Task: estimate the DFT (PBEsol) result for the band of the rock of CH3 bonded to Si (mixed with the antisymmetric Si-C stretch of CH3 bonded to Si; the lower in wavenumber of 2 such; 2 modes per cell) at the reacting site after the step O-H* + SiMe3(NMe2) → O-SiMe3* + HNMe2 on amorphous Al<sub>2</sub>O<sub>3</sub> with 7.2 OH/nm² (simulation cell of 1.1 nm²) (remark: not checked against measurements; one small patch, and a learned potential made the glass; the product may have lower forms; rough, from few k-points).
Answer: integrated IR absorption intensity per cell, summed over both in-plane polarisations 55 km/mol

Task: estimate the PBE0-D3(BJ)//ωB97X-D3(BJ) result for electron-impact ion-pair formation from gas-phase RuBr<sub>2</sub>(CO)<sub>3</sub> giving RuBr(CO)<sub>3</sub>⁺ and Br⁻ (remark: not checked against measurements).
Answer: reaction threshold energy from thermochemistry at 0 K 7.23 eV

Q: What does ωB97M-V//ωB97X-D3(BJ) give for the gas-phase conversion of Ru(trimethylenemethane)(CO)<sub>2</sub> to RuH(SiH<sub>3</sub>)(trimethylenemethane)(CO)<sub>2</sub> by oxidative addition of SiH<sub>4</sub> (tmm: trimethylenemethane) (remark: this method missed its lab check on transition metals' reaction enthalpies; a species has a lower, rearranged form; the bond is only partly broken in the product)?
A: The molar reaction enthalpy Δ<sub>r</sub>H at T = 298 K is -100.3 kJ mol⁻¹, the reaction free energy ΔG at 100 °C and 1 bar is -46.2 kJ mol⁻¹, the reaction free energy ΔG at 200 °C and 1 bar is -31.2 kJ mol⁻¹, the reaction free energy ΔG at 300 °C and 1 bar is -16.3 kJ mol⁻¹ and the reaction free energy ΔG at 400 °C and 1 bar is -1.5 kJ mol⁻¹.

Task: estimate the detailed balance with unit sticking on r2SCAN+rVV10//rev-vdW-DF2 result for CH<sub>3</sub> on the Si/Ti-terminated C54 TiSi<sub>2</sub>(131) surface (a < b < c setting) (remark: the same calculation in rev-vdW-DF2 missed its lab check on binding energies).
Answer: log10 of the desorption rate constant in s⁻¹ at 200 °C -6.2, log10 of the desorption rate constant in s⁻¹ at 300 °C -2.2 and log10 of the desorption rate constant in s⁻¹ at 400 °C 0.5

Task: estimate the PBEsol + a Boltzmann-Landauer line model result for a polycrystalline fluorite CoSi2 interconnect line with a 1 nm nonconducting liner (2:1 depth:width trench, 295 K, diffuse surface scattering, grain length = wire width) (remark: not checked against measurements; some of the line model's inputs missed their lab checks; the grain boundaries' resistance may not be converged; a grain boundary is taken without spin, though a magnetic state lies lower; the grain boundaries' resistance may depend on the cell).
Answer: normalized line resistance R/L for a 8 nm trench width 6270 Ω/μm, normalized line resistance R/L for a 10 nm trench width 2930 Ω/μm, normalized line resistance R/L for a 15 nm trench width 819 Ω/μm, normalized line resistance R/L for a 20 nm trench width 352 Ω/μm, normalized line resistance R/L for a 50 nm trench width 31.1 Ω/μm and normalized line resistance R/L for a 12 nm trench width 1630 Ω/μm

Q: What does r2SCAN+rVV10 give for wurtzite AlN with Lu on 8.33% of the cation sites ((0001) film at +2% biaxial strain, one quasi-random Al44Lu4N48 cell, uniform polarization reversal through the layered hexagonal structure)?
A: The mean anion displacement relative to the cations is 1.076 Å and the effective charge per anion over the polarization reversal path is -3.03 e.

Q: What does transition-state theory on r2SCAN+rVV10 give for the reaction Ru(tmm)(CO)3 → Ru(tmm)(CO)2* + CO (Ru(tmm)(CO)3 = tricarbonyl(trimethylenemethane)ruthenium) at a full inhibitor layer of trimethoxy(propyl)silane (bound by Si(nPr)(OMe)3 + H* → SiC5H13O2* + CH4O; 2.5 per nm²), less one molecule per cell, on amorphous HfO<sub>2</sub> with 6.7 OH/nm² (1.19 nm² periodic slab, gas held at 10 Pa) (remark: not checked against measurements; one patch of a glass that a learned potential made; with estimated vibrations)?
A: The log10 of the prefactor of the reaction from the adsorbed state in s⁻¹ at 250 °C is 13.2 and the log10 of the forward rate constant from the adsorbed state (s⁻¹) at 250 °C is -6.2.

Task: estimate the harmonic transition-state theory on rev-vdW-DF2 result for the reaction Al(CH3CH(CH3)O)(CH3)* → Al(CH3)* + CH3CH(CH3)O* on Al-terminated Al3Ti(110) (remark: this method missed its lab check on barriers; the saddle has no imaginary mode on a rigid slab).
Answer: base-10 logarithm of the forward reaction rate constant in s⁻¹ at 200 °C 6.9, base-10 logarithm of the forward reaction rate constant in s⁻¹ at 300 °C 7.9, base-10 logarithm of the forward reaction rate constant in s⁻¹ at 400 °C 8.6 and log10 k<sub>b</sub> (s⁻¹ per site, unit coverages) at 300 °C 10.5

Q: What does ωB97M-V//ωB97X-D3(BJ) give for the gas-phase dissociation Rh(O)H2⁺ (rearranged) → RhH2 + O⁺ (remark: not checked against measurements)?
A: The dissociation energy at 0 K is 8.47 eV.

Q: What does r2SCAN-D4//PBE0-D3(BJ) give for the gas-phase reaction [ZnH(NEt2)]2 → 2 ZnH(NEt2) (remark: not checked against measurements)?
A: The ΔH<sub>diss</sub>(298 K) is 121.7 kJ mol⁻¹.

Q: What does DFT (r2SCAN) give for the complex formed by an interstitial H atom and a vacancy on the As sublattice in aluminium arsenide (AlAs) (charge -2, Cs symmetry, local vibrational mode: the 4th highest of 4, mostly of atoms other than the defect's H, in a phonon gap)?
A: The squared amplitude of the normalised mass-weighted eigenvector on one Al atom at a distance of 1.62 Å from the defect H is 0.49, the KE(defect H)/KE(mode) is 0.10, the squared amplitude of the normalised mass-weighted eigenvector on one Al atom at a distance of 1.83 Å from the defect H is 0.07, the fraction of the mode's kinetic energy on a nearby As atom is 0.07 and the fraction of the mode's kinetic energy on a nearby Al atom is 0.07.

Q: What does hybrid DFT (HSE06) give for wurtzite Al<sub>0.75</sub>Sc<sub>0.25</sub>N alloyed with Zn and Zr at 8.33% and 8.33% of the cation sites, respectively (zero stress, one Al<sub>28</sub>Sc<sub>12</sub>Zr<sub>4</sub>Zn<sub>4</sub>N<sub>48</sub> special quasirandom structure (SQS)) (remark: the same calculation in r2SCAN+rVV10 missed its lab check)?
A: The thickness-mode electromechanical coupling coefficient kt² is 21.2 %.

Q: What does harmonic transition-state theory on rev-vdW-DF2 give for the reaction SiF2I* → SiF2* + I* on Si-terminated hexagonal MoSi2(10-11) (remark: this method missed its lab check on barriers; the surface itself rearranges)?
A: The base-10 logarithm of the forward reaction rate constant in s⁻¹ at 200 °C is 8.9, the base-10 logarithm of the forward reaction rate constant in s⁻¹ at 300 °C is 9.5, the base-10 logarithm of the forward reaction rate constant in s⁻¹ at 400 °C is 9.9 and the log10 k<sub>b</sub> (s⁻¹ per site, unit coverages) at 300 °C is 4.6.

Q: What does r2SCAN+rVV10 give for wurtzite Al0.75Sc0.25N with B on 8.33% of the cation sites ((0001) film at 0% biaxial strain, one quasi-random Al32Sc12B4N48 cell) (remark: not checked against measurements)?
A: The a-axis lattice constant is 3.206 Å and the lattice parameter c is 4.957 Å.

Q: What does TASK on r2SCAN+rVV10 geometries give for MoSe<sub>2</sub> (2H polytype, P63/mmc) containing 6.7×10²⁰ Nb atoms per cm³ on 4.17% of its Mo lattice sites (bulk layered compound, periodic impurities in the neutral charge state, lattice vectors from r2SCAN+rVV10 before doping, SOC off) (remark: the same calculation in HSE06 missed its lab check)?
A: The calculated bandgap shift of the undoped host with the same number of holes and a uniform compensating background is 0.006 eV.

Q: What does ωB97M-V//ωB97X-D3(BJ) give for gaseous CHClBr2 (name: dibromochloromethane)?
A: The vertical ionization energy is 10.54 eV.